Computed values

- Ba2Br6Sn (space group #164): HSE computed direct band gap 3.42 eV